When ZnHg2Te3 (space group I212121) is calculated with HSE (remark: doubtful: it includes the strain energy of another functional's geometry), the enthalpy of mixing ΔH_mix from the P6422 end members ZnTe and HgTe is 10.34 meV atom⁻¹.